Mg3 Mo1 O6 [R3] | DFT-HSE06 | HSE06 conduction-band complexity factor 3.1 | effective mass m* of electrons along the axis of smallest mass from the HSE06 hybrid functional 2.22 m_0 | HSE06 conduction-band effective mass in the heavy-mass direction 7.73 m_0 | minimum vertical separation between the two lowest conduction bands near the CBM (HSE06) 0.19 eV | assured Fermi surface complexity factor for electrons from HSE06 3.1 | assured conduction-band density of states effective mass at the HSE06 level 6.22 m_0
orthorhombic perovskite LaInO$_3$ | DFT-HSE06 | HSE06 conduction-band complexity factor 1 | effective mass m* of electrons along the axis of smallest mass from the HSE06 hybrid functional 0.40 m_0 | HSE06 conduction-band effective mass in the heavy-mass direction 0.48 m_0 | minimum vertical separation between the two lowest conduction bands near the CBM (HSE06) 2.14 eV | assured Fermi surface complexity factor for electrons from HSE06 1 | assured conduction-band density of states effective mass at the HSE06 level 0.44 m_0
monoclinic LaTaO$_4$ | DFT-HSE06 | HSE06 conduction-band complexity factor 3.2 | effective mass m* of electrons along the axis of smallest mass from the HSE06 hybrid functional 0.55 m_0 | HSE06 conduction-band effective mass in the heavy-mass direction 3.86 m_0 | minimum vertical separation between the two lowest conduction bands near the CBM (HSE06) 0.00 eV | assured Fermi surface complexity factor for electrons from HSE06 1.5 | assured conduction-band density of states effective mass at the HSE06 level 1.65 m_0
thortveitite-type Mg2As2O7 [C2/m] | DFT-HSE06 | HSE06 conduction-band complexity factor 1 | effective mass m* of electrons along the axis of smallest mass from the HSE06 hybrid functional 0.37 m_0 | HSE06 conduction-band effective mass in the heavy-mass direction 0.46 m_0 | assured Fermi surface complexity factor for electrons from HSE06 1 | assured conduction-band density of states effective mass at the HSE06 level 0.42 m_0 | minimum vertical separation between the two lowest conduction bands near the CBM (HSE06, up to 5 eV) 3.57 eV
O6 Sr2 Te1 Zn1 [C2/m] | DFT-HSE06 | HSE06 conduction-band complexity factor 1 | effective mass m* of electrons along the axis of smallest mass from the HSE06 hybrid functional 0.33 m_0 | HSE06 conduction-band effective mass in the heavy-mass direction 0.38 m_0 | assured Fermi surface complexity factor for electrons from HSE06 1 | assured conduction-band density of states effective mass at the HSE06 level 0.35 m_0 | minimum vertical separation between the two lowest conduction bands near the CBM (HSE06, up to 5 eV) 3.94 eV
perovskite NdLuO$_3$ | DFT-HSE06 (remark: without spin-orbit coupling) | HSE06 conduction-band complexity factor 0.9 | effective mass m* of electrons along the axis of smallest mass from the HSE06 hybrid functional 0.45 m_0 | HSE06 conduction-band effective mass in the heavy-mass direction 0.62 m_0 | minimum vertical separation between the two lowest conduction bands near the CBM (HSE06) 0.55 eV | assured Fermi surface complexity factor for electrons from HSE06 0.9 | assured conduction-band density of states effective mass at the HSE06 level 0.49 m_0
geikielite (MgTiO$_3$) | DFT-HSE06 | HSE06 conduction-band complexity factor 7.6 | effective mass m* of electrons along the axis of smallest mass from the HSE06 hybrid functional 3.32 m_0 | HSE06 conduction-band effective mass in the heavy-mass direction 9.90 m_0 | minimum vertical separation between the two lowest conduction bands near the CBM (HSE06) 0.02 eV | assured Fermi surface complexity factor for electrons from HSE06 7.6 | assured conduction-band density of states effective mass at the HSE06 level 13.61 m_0
orthorhombic Bi$_2$SiO$_5$ [Cmc2$_1$] | DFT-HSE06 | HSE06 conduction-band complexity factor 1.3 | effective mass m* of electrons along the axis of smallest mass from the HSE06 hybrid functional 0.46 m_0 | HSE06 conduction-band effective mass in the heavy-mass direction 2.59 m_0 | minimum vertical separation between the two lowest conduction bands near the CBM (HSE06) 0.40 eV | assured Fermi surface complexity factor for electrons from HSE06 0.7 | assured conduction-band density of states effective mass at the HSE06 level 0.64 m_0
Hg1 O4 Sm2 [C2/m] | DFT-HSE06 (remark: without spin-orbit coupling) | HSE06 conduction-band complexity factor 1.1 | effective mass m* of electrons along the axis of smallest mass from the HSE06 hybrid functional 0.74 m_0 | HSE06 conduction-band effective mass in the heavy-mass direction 3.03 m_0 | minimum vertical separation between the two lowest conduction bands near the CBM (HSE06) 1.52 eV | assured Fermi surface complexity factor for electrons from HSE06 1.1 | assured conduction-band density of states effective mass at the HSE06 level 1.32 m_0
Cu1 O3 Ta1 [C2/m] | DFT-HSE06 | HSE06 conduction-band complexity factor 2.7 | effective mass m* of electrons along the axis of smallest mass from the HSE06 hybrid functional 2.14 m_0 | HSE06 conduction-band effective mass in the heavy-mass direction 47.97 m_0 | minimum vertical separation between the two lowest conduction bands near the CBM (HSE06) 0.43 eV | assured Fermi surface complexity factor for electrons from HSE06 2.3 | assured conduction-band density of states effective mass at the HSE06 level 6.14 m_0
La1 N1 O2 Ti1 [I2$_1$2$_1$2$_1$] | DFT-HSE06 | HSE06 conduction-band complexity factor 1.8 | effective mass m* of electrons along the axis of smallest mass from the HSE06 hybrid functional 0.49 m_0 | HSE06 conduction-band effective mass in the heavy-mass direction 3.76 m_0 | minimum vertical separation between the two lowest conduction bands near the CBM (HSE06) 0.10 eV | assured Fermi surface complexity factor for electrons from HSE06 1.8 | assured conduction-band density of states effective mass at the HSE06 level 1.10 m_0
Ge3 O8 Sn1 [Immm] | DFT-HSE06 | HSE06 conduction-band complexity factor 1 | effective mass m* of electrons along the axis of smallest mass from the HSE06 hybrid functional 0.22 m_0 | HSE06 conduction-band effective mass in the heavy-mass direction 0.30 m_0 | assured Fermi surface complexity factor for electrons from HSE06 1 | assured conduction-band density of states effective mass at the HSE06 level 0.26 m_0 | minimum vertical separation between the two lowest conduction bands near the CBM (HSE06, up to 5 eV) 3.11 eV
O1 Se1 Zr1 [P2$_1$3] | DFT-HSE06 | HSE06 conduction-band complexity factor 4.5 | effective mass m* of electrons along the axis of smallest mass from the HSE06 hybrid functional 0.98 m_0 | HSE06 conduction-band effective mass in the heavy-mass direction 0.98 m_0 | minimum vertical separation between the two lowest conduction bands near the CBM (HSE06) 0.01 eV | assured Fermi surface complexity factor for electrons from HSE06 4.5 | assured conduction-band density of states effective mass at the HSE06 level 2.67 m_0
Mg2WO5 [Cmcm] | DFT-HSE06 | HSE06 conduction-band complexity factor 1.1 | effective mass m* of electrons along the axis of smallest mass from the HSE06 hybrid functional 0.83 m_0 | HSE06 conduction-band effective mass in the heavy-mass direction 2.48 m_0 | minimum vertical separation between the two lowest conduction bands near the CBM (HSE06) 0.11 eV | assured Fermi surface complexity factor for electrons from HSE06 1.1 | assured conduction-band density of states effective mass at the HSE06 level 1.54 m_0
MgAl2GeN4 [Pc] | DFT-HSE06 | HSE06 conduction-band complexity factor 1 | effective mass m* of electrons along the axis of smallest mass from the HSE06 hybrid functional 0.27 m_0 | HSE06 conduction-band effective mass in the heavy-mass direction 0.32 m_0 | minimum vertical separation between the two lowest conduction bands near the CBM (HSE06) 1.72 eV | assured Fermi surface complexity factor for electrons from HSE06 1 | assured conduction-band density of states effective mass at the HSE06 level 0.30 m_0
Pr3NbO7 [Cmcm] | DFT-HSE06 (remark: without spin-orbit coupling) | HSE06 conduction-band complexity factor 4.6 | effective mass m* of electrons along the axis of smallest mass from the HSE06 hybrid functional 0.93 m_0 | minimum vertical separation between the two lowest conduction bands near the CBM (HSE06) 0.18 eV | assured Fermi surface complexity factor for electrons from HSE06 3.9 | assured conduction-band density of states effective mass at the HSE06 level 5.76 m_0 | minimum vertical separation between the two lowest conduction bands near the CBM (HSE06, up to 5 eV) 0.18 eV
wurtzite-derived Mg$_2$SbN$_3$ [Cmc2$_1$] | DFT-HSE06 | HSE06 conduction-band complexity factor 1 | effective mass m* of electrons along the axis of smallest mass from the HSE06 hybrid functional 0.22 m_0 | HSE06 conduction-band effective mass in the heavy-mass direction 0.28 m_0 | minimum vertical separation between the two lowest conduction bands near the CBM (HSE06) 2.45 eV | assured Fermi surface complexity factor for electrons from HSE06 1 | assured conduction-band density of states effective mass at the HSE06 level 0.25 m_0
rock-salt CaO [Fm-3m] | DFT-HSE06 | HSE06 conduction-band complexity factor 3.5 | effective mass m* of electrons along the axis of smallest mass from the HSE06 hybrid functional 0.55 m_0 | HSE06 conduction-band effective mass in the heavy-mass direction 0.55 m_0 | assured Fermi surface complexity factor for electrons from HSE06 3.5 | assured conduction-band density of states effective mass at the HSE06 level 1.28 m_0 | minimum vertical separation between the two lowest conduction bands near the CBM (HSE06, up to 5 eV) 4.65 eV
O10 Sn3 Ti2 [Cmm2] | DFT-HSE06 | HSE06 conduction-band complexity factor 0.7 | effective mass m* of electrons along the axis of smallest mass from the HSE06 hybrid functional 1.43 m_0 | HSE06 conduction-band effective mass in the heavy-mass direction 2.44 m_0 | minimum vertical separation between the two lowest conduction bands near the CBM (HSE06) 0.25 eV | assured Fermi surface complexity factor for electrons from HSE06 0.7 | assured conduction-band density of states effective mass at the HSE06 level 1.37 m_0
Ga2 Ge1 N4 Zn1 [Pmn2$_1$] | DFT-HSE06 | HSE06 conduction-band complexity factor 1 | effective mass m* of electrons along the axis of smallest mass from the HSE06 hybrid functional 0.20 m_0 | HSE06 conduction-band effective mass in the heavy-mass direction 0.23 m_0 | minimum vertical separation between the two lowest conduction bands near the CBM (HSE06) 2.46 eV | assured Fermi surface complexity factor for electrons from HSE06 1 | assured conduction-band density of states effective mass at the HSE06 level 0.21 m_0
Be1 Cd2 O3 [Cmc2$_1$] | DFT-HSE06 | HSE06 conduction-band complexity factor 1 | effective mass m* of electrons along the axis of smallest mass from the HSE06 hybrid functional 0.28 m_0 | HSE06 conduction-band effective mass in the heavy-mass direction 0.34 m_0 | assured Fermi surface complexity factor for electrons from HSE06 1 | assured conduction-band density of states effective mass at the HSE06 level 0.29 m_0 | minimum vertical separation between the two lowest conduction bands near the CBM (HSE06, up to 5 eV) 4.09 eV
Mg2Sn3O8 [P63mc] | DFT-HSE06 | HSE06 conduction-band complexity factor 1 | effective mass m* of electrons along the axis of smallest mass from the HSE06 hybrid functional 0.29 m_0 | HSE06 conduction-band effective mass in the heavy-mass direction 0.37 m_0 | minimum vertical separation between the two lowest conduction bands near the CBM (HSE06) 1.67 eV | assured Fermi surface complexity factor for electrons from HSE06 1 | assured conduction-band density of states effective mass at the HSE06 level 0.31 m_0
ilmenite ZnSnO$_3$ | DFT-HSE06 | HSE06 conduction-band complexity factor 1 | effective mass m* of electrons along the axis of smallest mass from the HSE06 hybrid functional 0.24 m_0 | HSE06 conduction-band effective mass in the heavy-mass direction 0.25 m_0 | assured Fermi surface complexity factor for electrons from HSE06 1 | assured conduction-band density of states effective mass at the HSE06 level 0.24 m_0 | minimum vertical separation between the two lowest conduction bands near the CBM (HSE06, up to 5 eV) 4.07 eV
HgSiN2 [Pna21] | DFT-HSE06 | HSE06 conduction-band complexity factor 1 | effective mass m* of electrons along the axis of smallest mass from the HSE06 hybrid functional 0.28 m_0 | HSE06 conduction-band effective mass in the heavy-mass direction 0.41 m_0 | minimum vertical separation between the two lowest conduction bands near the CBM (HSE06) 2.2 eV | assured Fermi surface complexity factor for electrons from HSE06 1 | assured conduction-band density of states effective mass at the HSE06 level 0.32 m_0